First-principles data

With rev-vdW-DF2, we obtain for Ir(Me-amd)(CO)2 adsorbed on Ir(111) precovered with 5.6 CO per nm² (1.61 nm² cell, Me-amd: N,N'-dimethylacetamidinate) a shortest bond from adsorbate Ir to surface Ir of 2.56 Å, a shortest N-Ir distance (adsorbate N, surface Ir) of 2.15 Å, a shortest C-Ir distance (adsorbate C, surface Ir) of 2.00 Å, a maximum Ir-N bond length within the adsorbate of 2.21 Å, a maximum C-N bond length within the adsorbate of 1.48 Å and a d_C–C of the adsorbed species of 1.49 Å.